DFT results

ScF3(100) at its sixfold site, top Sc atom (originally bonded to 6 F) carrying 3 Br (the surface has 3 F fewer), 1.62 nm² cell / r²SCAN+rVV10 (remark: a state may be metastable) / Bader charge of the Sc atom: 2.13 e / total Bader charge of the ligands: -2.03 e / outward displacement of the Sc atom: -0.20 Å / length of the Sc atom's shortest bond to the surface: 1.99 Å / number of the Sc atom's remaining bonds to the surface: 3